According to PET-MAD-S 1.6+D3(BJ) (machine-learned potential), CsKAgSbCl6 (F-43m) (remark: doubtful: the cell and its end members may not have kept one structure) has an enthalpy of mixing ΔH_mix from the Fm-3m end members Cs2AgSbCl6 and K2AgSbCl6 of 1.193 meV per atom.